Q: What does r²SCAN+rVV10 give for a surface Si atom (bonded to 3 N, and to Cl of the adsorbate; 0.3 Å below the adsorbate-free surface's top heavy atom) beside reacted SiHCl3 (split into Cl2HSi (on N and Si) and Cl (on Si)) on adsorbate-free β-Si3N4(0001) (coverage 0.67 per nm²) (remark: the surface is metastable, as it has a lower form; other products may be lower)?
A: The shortest bond length Si-N is 1.61 Å, the longest bond length Si-N is 1.77 Å and the bond length Si-Cl (to the adsorbate) is 2.32 Å.